{"compound": "amorphous Si3N4 with 4.3 NH2 and 4.3 NH per 100 Å² of surface", "system": "reaction N-H* + Ti(NMe2)4 → N-Ti(NMe2)3* + HNMe2 (Ti(NMe2)4 = tetrakis(dimethylamido)titanium) at a full inhibitor layer of acetylacetone (enol) (bound by Hacac + NH2* → C5H7O2* + NH3; 3.4 per nm²), 1.16 nm² cell, gas at 10 Pa", "method": "transition-state theory on ωB97M-V//r2SCAN+rVV10", "remark": "not checked against measurements; from a constrained structure, not a true saddle; its edge-sharing tetrahedra may be unusually reactive; one patch of a glass that a learned potential made; the slab has a lower form; with estimated vibrations", "log10 of the forward rate constant from the adsorbed state (s⁻¹) at 250 °C": -56.7}